DFT results

Langmuir–Hinshelwood step acac(a) + CH3CH2OH(a) → Hacac(a) + CH3CH2O(a) over Pt(111), Hacac: acetylacetone (enol), acac: acetylacetonate
functional: harmonic transition-state theory on optB88-vdW//rev-vdW-DF2
remark: the same calculation in rev-vdW-DF2 missed its lab check on barriers
common logarithm of the rate constant of the forward reaction in s⁻¹ per site, at 200 °C and unit coverages: 9.7
common logarithm of the rate constant of the forward reaction in s⁻¹ per site, at 300 °C and unit coverages: 10.2
common logarithm of the rate constant of the forward reaction in s⁻¹ per site, at 400 °C and unit coverages: 10.5
300 °C reverse rate constant per site at unit coverages, log10(k/s⁻¹): 13.1

WO2Cl2(ads) → WO2Cl(ads) + Cl(ads) on WSi2(112) (tetragonal, Si termination, W precoverage 18.5 nm⁻²), 1.24 nm² cell
functional: harmonic transition-state theory on r2SCAN+rVV10//rev-vdW-DF2
remark: the same calculation in rev-vdW-DF2 missed its lab check on clean surfaces' barriers; the surface itself rearranges; an adsorbed state may be short-lived; it may split as it lands; the layer is metastable; may be too fast, as any rise to the separated fragments isn't counted
log₁₀ of the forward rate constant kf (s⁻¹) at 200 °C: 8.1
log₁₀ of the forward rate constant kf (s⁻¹) at 300 °C: 8.9
log₁₀ of the forward rate constant kf (s⁻¹) at 400 °C: 9.5

surface reaction CH3C* + O* ⟶ CH2C* + OH* on the Rh(100) slab
functional: harmonic transition-state theory on RPBE//rev-vdW-DF2
common logarithm of the rate constant of the forward reaction in s⁻¹ per site, at 200 °C and unit coverages: -1.7
common logarithm of the rate constant of the forward reaction in s⁻¹ per site, at 300 °C and unit coverages: 0.6
common logarithm of the rate constant of the forward reaction in s⁻¹ per site, at 400 °C and unit coverages: 2.3
300 °C reverse rate constant per site at unit coverages, log10(k/s⁻¹): 2.7

surface step chd* → cyclo[CH2CHCHCHCHCH]* + H* on the Mo(110) surface carrying 10.7 preadsorbed F per nm², 1.12 nm² cell, chd: 1,3-cyclohexadiene
functional: harmonic transition-state theory on rev-vdW-DF2
remark: this method missed its lab check on clean surfaces' barriers; the layer rearranges into a higher form than its reference, and a lower one may exist; the layer has a lower arrangement that the search missed; may be too fast, as any rise to the separated fragments isn't counted
log₁₀ of the forward rate constant kf (s⁻¹) at 200 °C: 11.7
log₁₀ of the forward rate constant kf (s⁻¹) at 300 °C: 12.0
log₁₀ of the forward rate constant kf (s⁻¹) at 400 °C: 12.2

dissociation of adsorbed CoH(PF3)4 into Co(PF3)4* and H* on the Co/Si-terminated (100) surface of CoSi at a H precoverage of 10.2 nm⁻², 1.56 nm² cell
functional: harmonic transition-state theory on r2SCAN+rVV10//rev-vdW-DF2
remark: the same calculation in rev-vdW-DF2 missed its lab check on clean surfaces' barriers; the barrier may be too high, as the path starts above the reactants' lowest state; no saddle, and the path may rise further; the slab's lower magnetic state isn't used; may be too fast, as any rise to the separated fragments isn't counted
log₁₀ of the forward rate constant kf (s⁻¹) at 200 °C: 6.7
log₁₀ of the forward rate constant kf (s⁻¹) at 300 °C: 7.6
log₁₀ of the forward rate constant kf (s⁻¹) at 400 °C: 8.3
log10(reaction probability per collision from the gas) at 300 °C, site blocking by the layer ignored: -4.8

SiH3N(CH3)2* → SiH2N(CH3)2* + H* on the Si-terminated Mo3Si(110) surface with 3.7 PF3/nm² preadsorbed, 1.35 nm² cell
functional: harmonic transition-state theory on r2SCAN+rVV10//rev-vdW-DF2
remark: the same calculation in rev-vdW-DF2 missed its lab check on clean surfaces' barriers; the layer rearranges into a higher form than its reference, and a lower one may exist; may be too fast, as any rise to the separated fragments isn't counted
log₁₀ of the forward rate constant kf (s⁻¹) at 200 °C: 12.0
log₁₀ of the forward rate constant kf (s⁻¹) at 300 °C: 12.3
log₁₀ of the forward rate constant kf (s⁻¹) at 400 °C: 12.4
log10(reaction probability per collision from the gas) at 300 °C, site blocking by the layer ignored: 0.0

reaction Al(CH3CH(CH2)CH3)(Cp)* → Al(CH3CH(CH2)CH3)* + (Cp)* on Al/Cu-terminated θ-CuAl2(101)
functional: harmonic transition-state theory on r2SCAN+rVV10//rev-vdW-DF2
remark: the same calculation in rev-vdW-DF2 missed its lab check on barriers
log₁₀ of the forward rate constant kf (s⁻¹) at 200 °C: 9.2
log₁₀ of the forward rate constant kf (s⁻¹) at 300 °C: 9.8
log₁₀ of the forward rate constant kf (s⁻¹) at 400 °C: 10.2
300 °C reverse rate constant per site at unit coverages, log10(k/s⁻¹): 7.8

reaction Rh(CH2CHCH2)(CO)2* + H* → Rh(CO)2* + CH3CHCH2* on Si-terminated MnP-type RhSi(011) (axes b < a < c) precovered with 12.6 H per nm², 1.58 nm² cell
functional: harmonic transition-state theory on RPBE//rev-vdW-DF2
remark: the layer rearranges into a higher form than its reference, and a lower one may exist; the barrier may be too low, as DFT didn't follow the whole path; DFT didn't follow the whole path; may be too fast, as any rise to the separated fragments isn't counted
common logarithm of the rate constant of the forward reaction in s⁻¹ per site, at 200 °C and unit coverages: 3.1
common logarithm of the rate constant of the forward reaction in s⁻¹ per site, at 300 °C and unit coverages: 4.9
common logarithm of the rate constant of the forward reaction in s⁻¹ per site, at 400 °C and unit coverages: 6.2

dissociation of adsorbed NH3 into adsorbed NH2 and H on CH2CHCH2-precovered Ir(111) (2.9 CH2CHCH2 per nm²), 1.03 nm² cell
functional: harmonic transition-state theory on rev-vdW-DF2
remark: this method missed its lab check on clean surfaces' barriers
log₁₀ of the forward rate constant kf (s⁻¹) at 200 °C: 2.5
log₁₀ of the forward rate constant kf (s⁻¹) at 300 °C: 4.3
log₁₀ of the forward rate constant kf (s⁻¹) at 400 °C: 5.5
300 °C reverse rate constant per site at unit coverages, log10(k/s⁻¹): 4.6
log10(reaction probability per collision from the gas) at 300 °C, site blocking by the layer ignored: -5.2

reaction TiCpCl3* → TiCl3* + (Cp)* on Al-terminated γ-TiAl(110) precovered with 7.3 Cl per nm², 1.37 nm² cell
functional: harmonic transition-state theory on optB88-vdW//rev-vdW-DF2
remark: the same calculation in rev-vdW-DF2 missed its lab check on clean surfaces' barriers; the surface itself rearranges; the layer rearranges into a lower form than its reference; the program warned about an electronic state; counts from the reactant's rearranged layer; the search may have missed a lower arrangement of the layer; may include a further rebuilding of the surface; the layer is metastable; a lower path may have been missed; only an estimate, as no saddle converged; may be too fast, as any rise to the separated fragments isn't counted
log₁₀ of the forward rate constant kf (s⁻¹) at 200 °C: -13.9
log₁₀ of the forward rate constant kf (s⁻¹) at 300 °C: -9.2
log₁₀ of the forward rate constant kf (s⁻¹) at 400 °C: -5.9

reaction TaCp(NH)(CO)* → TaCp(NH)* + CO* on N-terminated ε-TaN(10-11)
functional: harmonic transition-state theory on r2SCAN+rVV10//rev-vdW-DF2
remark: the same calculation in rev-vdW-DF2 missed its lab check on barriers
log₁₀ of the forward rate constant kf (s⁻¹) at 200 °C: 0.2
log₁₀ of the forward rate constant kf (s⁻¹) at 300 °C: 2.5
log₁₀ of the forward rate constant kf (s⁻¹) at 400 °C: 4.2
300 °C reverse rate constant per site at unit coverages, log10(k/s⁻¹): 6.5

the reaction ScI3* → ScI2* + I* on Al/Sc-terminated Al3Sc(111) precovered with 16.4 Al per nm², 1.16 nm² cell
functional: harmonic transition-state theory on RPBE//rev-vdW-DF2
remark: the surface itself rearranges; the barrier may be too high, as the path starts above the reactants' lowest state; the saddle has no imaginary mode on a rigid slab; the saddle is mainly another motion than the bond's breaking; may be too fast, as any rise to the separated fragments isn't counted
log₁₀ of the forward rate constant kf (s⁻¹) at 200 °C: 4.6
log₁₀ of the forward rate constant kf (s⁻¹) at 300 °C: 6.0
log₁₀ of the forward rate constant kf (s⁻¹) at 400 °C: 6.9

reaction Mo((CH3)3CN)2(N(CH3)2)2* → Mo((CH3)3CN)(N(CH3)2)2* + (CH3)3CN* on Si-terminated tetragonal MoSi2(112) precovered with 4.8 Cl per nm², 1.65 nm² cell
functional: harmonic transition-state theory on optB88-vdW//rev-vdW-DF2
remark: the same calculation in rev-vdW-DF2 missed its lab check on clean surfaces' barriers; the surface itself rearranges; the layer rearranges into a higher form than its reference, and a lower one may exist; only an estimate, as no saddle converged; may be too fast, as any rise to the separated fragments isn't counted
log₁₀ of the forward rate constant kf (s⁻¹) at 200 °C: -13.7
log₁₀ of the forward rate constant kf (s⁻¹) at 300 °C: -9.4
log₁₀ of the forward rate constant kf (s⁻¹) at 400 °C: -6.3
log10(reaction probability per collision from the gas) at 300 °C, site blocking by the layer ignored: -18.6

the reaction SiHCl3* → SiCl3* + H* on Si-terminated NbSi2(10-12) precovered with 13.7 Si per nm², 1.53 nm² cell
functional: harmonic transition-state theory on optB88-vdW//rev-vdW-DF2
remark: the same calculation in rev-vdW-DF2 missed its lab check on clean surfaces' barriers; the layer has a lower arrangement that the search missed; the surface itself rearranges; may be too fast, as any rise to the separated fragments isn't counted
log₁₀ of the forward rate constant kf (s⁻¹) at 200 °C: 5.8
log₁₀ of the forward rate constant kf (s⁻¹) at 300 °C: 6.9
log₁₀ of the forward rate constant kf (s⁻¹) at 400 °C: 7.7
base-10 logarithm of the reactive sticking coefficient at 300 °C: -4.1

reaction HfCp2(NH)Cl* + H* → HfCp2(NH)* + HCl* on Hf/N-terminated HfN(100)
functional: harmonic transition-state theory on rev-vdW-DF2
remark: this method missed its lab check on barriers; the barrier may be far too high, as the path may not begin at the reactant's lowest pose; the path's real top is probably higher; probably too high; only an estimate, as no saddle converged; a reactant or product has no intact minimum
common logarithm of the rate constant of the forward reaction in s⁻¹ per site, at 200 °C and unit coverages: -22.7
common logarithm of the rate constant of the forward reaction in s⁻¹ per site, at 300 °C and unit coverages: -16.0
common logarithm of the rate constant of the forward reaction in s⁻¹ per site, at 400 °C and unit coverages: -11.2

the reaction Ni(EtCp)2* + H* → Ni(EtCp)* + EtCpH* on Ni/Si-terminated NiSi(010) (axes b < a < c), EtCpH: 1-ethylcyclopentadiene
functional: harmonic transition-state theory on RPBE//rev-vdW-DF2
remark: the path may rise further; may include a sideways shift of the top layer, which this method favours; only an estimate, as no saddle converged
common logarithm of the rate constant of the forward reaction in s⁻¹ per site, at 200 °C and unit coverages: -2.1
common logarithm of the rate constant of the forward reaction in s⁻¹ per site, at 300 °C and unit coverages: 0.7
common logarithm of the rate constant of the forward reaction in s⁻¹ per site, at 400 °C and unit coverages: 2.7
300 °C reverse rate constant per site at unit coverages, log10(k/s⁻¹): -11.8

reaction Ru(C6H6)(chd)* → Ru(chd)* + C6H6* on Al-terminated RuAl(100) precovered with 22.3 Ru per nm², 1.61 nm² cell, chd: 1,3-cyclohexadiene
functional: harmonic transition-state theory on r2SCAN+rVV10//rev-vdW-DF2
remark: the same calculation in rev-vdW-DF2 missed its lab check on clean surfaces' barriers; the surface itself rearranges; may include the slab's own magnetism; an adsorbate's ring lies on the surface, and has nearly left its metal; it may split as it lands; the saddle has no imaginary mode on a rigid slab; the program warned about an electronic state; the search may have missed a lower arrangement of the layer; an earlier saddle may be higher; may be too fast, as any rise to the separated fragments isn't counted
log₁₀ of the forward rate constant kf (s⁻¹) at 200 °C: 9.4
log₁₀ of the forward rate constant kf (s⁻¹) at 300 °C: 9.9
log₁₀ of the forward rate constant kf (s⁻¹) at 400 °C: 10.3

reaction CoO(iPr-amd)* → Co(iPr-amd)* + O* on Co(0001), iPr-amd: N,N'-diisopropylacetamidinate
functional: harmonic transition-state theory on RPBE//rev-vdW-DF2
remark: the barrier may be far too high, as the path may not begin at the reactant's lowest pose
log₁₀ of the forward rate constant kf (s⁻¹) at 200 °C: 10.2
log₁₀ of the forward rate constant kf (s⁻¹) at 300 °C: 10.9
log₁₀ of the forward rate constant kf (s⁻¹) at 400 °C: 11.3
300 °C reverse rate constant per site at unit coverages, log10(k/s⁻¹): 11.9

IrF6* → IrF5* + F* on Al/Ir-terminated IrAl(110) with 3.9 preadsorbed C2H5 per nm², 1.02 nm² cell
functional: harmonic transition-state theory on rev-vdW-DF2
remark: this method missed its lab check on clean surfaces' barriers; may be too fast, as any rise to the separated fragments isn't counted
log₁₀ of the forward rate constant kf (s⁻¹) at 200 °C: 12.4
log₁₀ of the forward rate constant kf (s⁻¹) at 300 °C: 12.4
log₁₀ of the forward rate constant kf (s⁻¹) at 400 °C: 12.5
log10(reaction probability per collision from the gas) at 300 °C, site blocking by the layer ignored: 0.0

scission of Al(C2H5)I* into AlI* and C2H5* on Al-terminated ZrAl3 (110) in the D0₂₃ (ZrAl3-type) structure
functional: harmonic transition-state theory on r2SCAN+rVV10//rev-vdW-DF2
remark: the same calculation in rev-vdW-DF2 missed its lab check on barriers
log₁₀ of the forward rate constant kf (s⁻¹) at 200 °C: 7.5
log₁₀ of the forward rate constant kf (s⁻¹) at 300 °C: 8.4
log₁₀ of the forward rate constant kf (s⁻¹) at 400 °C: 8.9
300 °C reverse rate constant per site at unit coverages, log10(k/s⁻¹): 11.7

surface reaction HCOOH* → HCOO* + H* over Ru(0001) at a Me-amd coverage of 3.1 per nm², 1.59 nm² cell, Me-amd: N,N'-dimethylacetamidinate
functional: harmonic transition-state theory on rev-vdW-DF2
remark: this method missed its lab check on clean surfaces' barriers
log₁₀ of the forward rate constant kf (s⁻¹) at 200 °C: 12.7
log₁₀ of the forward rate constant kf (s⁻¹) at 300 °C: 12.6
log₁₀ of the forward rate constant kf (s⁻¹) at 400 °C: 12.5
300 °C reverse rate constant per site at unit coverages, log10(k/s⁻¹): 3.5

AlHCl2* → AlHCl* + Cl* on the Al-terminated NiAl(100) surface
functional: harmonic transition-state theory on optB88-vdW//rev-vdW-DF2
remark: the same calculation in rev-vdW-DF2 missed its lab check on barriers
log₁₀ of the forward rate constant kf (s⁻¹) at 200 °C: 9.8
log₁₀ of the forward rate constant kf (s⁻¹) at 300 °C: 10.4
log₁₀ of the forward rate constant kf (s⁻¹) at 400 °C: 10.8
300 °C reverse rate constant per site at unit coverages, log10(k/s⁻¹): 8.1
base-10 logarithm of the reactive sticking coefficient at 300 °C: 0.0

reaction Al(N(CH3)2)(dmap)* → Al(dmap)* + N(CH3)2* on Al-terminated Ni2Al3(10-11), dmap: 1-dimethylamino-2-propoxide
functional: harmonic transition-state theory on RPBE//rev-vdW-DF2
log₁₀ of the forward rate constant kf (s⁻¹) at 200 °C: 4.1
log₁₀ of the forward rate constant kf (s⁻¹) at 300 °C: 5.7
log₁₀ of the forward rate constant kf (s⁻¹) at 400 °C: 6.9
300 °C reverse rate constant per site at unit coverages, log10(k/s⁻¹): 3.1

SiH2(CH3)2(a) → SiH(CH3)2(a) + H(a) on the W(110) facet
functional: harmonic transition-state theory on r2SCAN+rVV10//rev-vdW-DF2
remark: the same calculation in rev-vdW-DF2 missed its lab check on barriers; it probably has a faster way to split
log₁₀ of the forward rate constant kf (s⁻¹) at 200 °C: 12.7
log₁₀ of the forward rate constant kf (s⁻¹) at 300 °C: 12.7
log₁₀ of the forward rate constant kf (s⁻¹) at 400 °C: 12.7
300 °C reverse rate constant per site at unit coverages, log10(k/s⁻¹): 10.3
base-10 logarithm of the reactive sticking coefficient at 300 °C: 0.0